{"compound": "KBiTe2", "space_group": "R-3m", "method": "r²SCAN+rVV10", "avg. on-site spring constant k of K [N/m]": 29, "avg. on-site spring constant k of Bi [N/m]": 70, "avg. on-site spring constant k of Te [N/m]": 63}
{"compound": "SrCrO4", "space_group": "I41/a", "method": "r2SCAN", "avg. on-site spring constant k of Sr [N/m]": 93, "avg. on-site spring constant k of Cr [N/m]": 991, "avg. on-site spring constant k of O [N/m]": 261}
{"compound": "Sc4As3S", "space_group": "Cmmm", "method": "r2SCAN", "avg. on-site spring constant k of Sc [N/m]": 114, "avg. on-site spring constant k of As [N/m]": 153, "avg. on-site spring constant k of S [N/m]": 107}
{"compound": "dravite tourmaline NaMg3Al6Si6O18(BO3)3(OH)4", "method": "r2SCAN", "avg. on-site spring constant k of Na [N/m]": 44, "avg. on-site spring constant k of Mg [N/m]": 204, "avg. on-site spring constant k of Al [N/m]": 321, "avg. on-site spring constant k of H [N/m]": 291, "avg. on-site spring constant k of Si [N/m]": 781, "avg. on-site spring constant k of B [N/m]": 645}
{"compound": "ordered In0.25Ga0.75Se", "space_group": "P63mc", "method": "r²SCAN+rVV10", "avg. on-site spring constant k of In [N/m]": 152, "avg. on-site spring constant k of Ga [N/m]": 144, "avg. on-site spring constant k of Se [N/m]": 125}
{"compound": "Y6SeO12", "space_group": "R-3", "method": "r2SCAN", "avg. on-site spring constant k of Y [N/m]": 249, "avg. on-site spring constant k of Se [N/m]": 548, "avg. on-site spring constant k of O [N/m]": 192}
{"compound": "Ta2Pd3S8", "space_group": "Pbam", "method": "r2SCAN", "avg. on-site spring constant k of Pd [N/m]": 223, "avg. on-site spring constant k of Ta [N/m]": 311, "avg. on-site spring constant k of S [N/m]": 168}
{"compound": "ZrMo2O8", "space_group": "C2/c", "method": "r2SCAN", "avg. on-site spring constant k of Zr [N/m]": 305, "avg. on-site spring constant k of Mo [N/m]": 826, "avg. on-site spring constant k of O [N/m]": 264}
{"compound": "Ca6P3N", "space_group": "R-3", "method": "r²SCAN+rVV10", "avg. on-site spring constant k of Ca [N/m]": 93, "avg. on-site spring constant k of P [N/m]": 103, "avg. on-site spring constant k of N [N/m]": 104}
{"compound": "Mn2SnS6", "space_group": "C2/m", "method": "r²SCAN+rVV10", "avg. on-site spring constant k of Mn [N/m]": 195, "avg. on-site spring constant k of Sn [N/m]": 192, "avg. on-site spring constant k of S [N/m]": 131}
{"compound": "ZnS", "space_group": "P3m1", "method": "r2SCAN", "avg. on-site spring constant k of Zn [N/m]": 113, "avg. on-site spring constant k of S [N/m]": 156}
{"compound": "NaBa3PdO6", "space_group": "R-3c", "method": "r2SCAN", "avg. on-site spring constant k of Na [N/m]": 60, "avg. on-site spring constant k of Ba [N/m]": 98, "avg. on-site spring constant k of Pd [N/m]": 530, "avg. on-site spring constant k of O [N/m]": 121}
{"compound": "TiW", "space_group": "Amm2", "method": "r2SCAN", "avg. on-site spring constant k of Ti [N/m]": 139, "avg. on-site spring constant k of W [N/m]": 208}
{"compound": "GdInO3", "space_group": "P63cm", "method": "r2SCAN", "avg. on-site spring constant k of Gd [N/m]": 209, "avg. on-site spring constant k of In [N/m]": 287, "avg. on-site spring constant k of O [N/m]": 169}
{"compound": "NaCuZr2F11", "space_group": "P-1", "method": "r2SCAN", "avg. on-site spring constant k of Na [N/m]": 60, "avg. on-site spring constant k of Cu [N/m]": 227, "avg. on-site spring constant k of Zr [N/m]": 470, "avg. on-site spring constant k of F [N/m]": 128}
{"compound": "zinc-blende InP", "space_group": "F-43m", "method": "r²SCAN+rVV10", "avg. on-site spring constant k of In [N/m]": 144, "avg. on-site spring constant k of P [N/m]": 168}
{"compound": "pyrochlore Nd2Tc2O7", "method": "r2SCAN", "avg. on-site spring constant k of Nd [N/m]": 208, "avg. on-site spring constant k of Tc [N/m]": 414, "avg. on-site spring constant k of O [N/m]": 190}
{"compound": "SrBiO2I", "space_group": "Cmcm", "method": "r2SCAN", "avg. on-site spring constant k of Sr [N/m]": 100, "avg. on-site spring constant k of Bi [N/m]": 235, "avg. on-site spring constant k of O [N/m]": 144, "avg. on-site spring constant k of I [N/m]": 35}
{"compound": "AgZn2GaTe4", "space_group": "I-42m", "method": "r²SCAN+rVV10", "avg. on-site spring constant k of Ag [N/m]": 60, "avg. on-site spring constant k of Zn [N/m]": 82, "avg. on-site spring constant k of Ga [N/m]": 130, "avg. on-site spring constant k of Te [N/m]": 124}
{"compound": "CsWF7", "space_group": "Pa-3", "method": "r2SCAN", "avg. on-site spring constant k of Cs [N/m]": 32, "avg. on-site spring constant k of W [N/m]": 947, "avg. on-site spring constant k of F [N/m]": 178}
{"compound": "ZnBeO2", "space_group": "I-42d", "method": "r2SCAN", "avg. on-site spring constant k of Zn [N/m]": 195, "avg. on-site spring constant k of Be [N/m]": 238, "avg. on-site spring constant k of O [N/m]": 263}
{"compound": "SnI2", "space_group": "C2/m", "method": "r²SCAN+rVV10", "avg. on-site spring constant k of Sn [N/m]": 44, "avg. on-site spring constant k of I [N/m]": 42}
{"compound": "Co2(SeO3)F2", "space_group": "Pnma", "method": "r²SCAN+U", "avg. on-site spring constant k of Co [N/m]": 179, "avg. on-site spring constant k of Se [N/m]": 536, "avg. on-site spring constant k of O [N/m]": 236, "avg. on-site spring constant k of F [N/m]": 101}
{"compound": "CaCuP2O7", "space_group": "P21/c", "method": "r2SCAN", "avg. on-site spring constant k of Ca [N/m]": 93, "avg. on-site spring constant k of Cu [N/m]": 201, "avg. on-site spring constant k of P [N/m]": 1009, "avg. on-site spring constant k of O [N/m]": 360}